Computed values

compound & case & method & remark & ¹⁷O quadrupole coupling constant (C_Q) [MHz] \\
\hline
a-InGaZnO₄ at a low density of 4.75 g/cm³ & O atom (bonded to 1 In, 1 Ga and 1 Zn; 3.98 Å from the defect) at an O vacancy holding one H (charge +1; as H on metal; the missing O was bonded to 2 In, 1 Ga and 1 Zn; nearest metals Ga at 2.0 Å, In at 2.0 Å, In at 2.5 Å, Zn at 2.8 Å and Zn at 3.5 Å) & HSE06 on r2SCAN geometries & such values missed their lab check; a learned potential made the glass & 4.96 \\